Computed values

BaCuSb (P-6m2) was studied in r2SCAN+rVV10, where its abs. cross section per particle volume (small sphere in water, 400–700 nm) equals 14 μm²/μm³ and its abs. cross section per particle volume (small sphere in water, 700–1350 nm) equals 0.51 μm²/μm³.
Pd15PtBi4 (P4/mmm) was studied in r²SCAN, where its abs. cross section per particle volume (small sphere in water, 400–700 nm) equals 13 μm²/μm³ and its abs. cross section per particle volume (small sphere in water, 700–1350 nm) equals 3.7 μm²/μm³.
Within r²SCAN, Mg3Rh3Ga (Cmmm) is found to have an abs. cross section per particle volume (small sphere in water, 400–700 nm) of 21 μm²/μm³ and an abs. cross section per particle volume (small sphere in water, 700–1350 nm) of 7.5 μm²/μm³.
CaYAuIn (P4mm) was studied in r²SCAN, where its abs. cross section per particle volume (small sphere in water, 400–700 nm) equals 21 μm²/μm³ and its abs. cross section per particle volume (small sphere in water, 700–1350 nm) equals 7.3 μm²/μm³.